{"formula": "β-ZrF4(-111) surface", "case": "ligand transfer F* + AlH(CH3)2 → H* + AlF(CH3)2, which hands H to a top Zr atom (originally bonded to 6 F), 1.80 nm² slab cell", "xc": "r²SCAN+rVV10", "q_TS(Zr) of the reacting atom (Bader) [e]": 2.71, "q_TS(F) of the reacting atom (Bader) [e]": -0.84, "q_TS(Al) of the reacting atom (Bader) [e]": 2.46, "q_TS(H) of the reacting atom (Bader) [e]": -0.50}